AlN, (B_{Al} + Y_{Al}) complex, charge +1, spin 1/2, about Cs symmetry, nucleus: Al with 4 N at 1.87 to 1.89 Å, 4.61 Å from the atom with the most spin, mean of 2 alike
functional: PBEsol on HSE06 geometries
e²qQ/h of ²⁷Al: -1.48 MHz
spin-up minus spin-down electron count in the atom's Voronoi cell: 0.005 electrons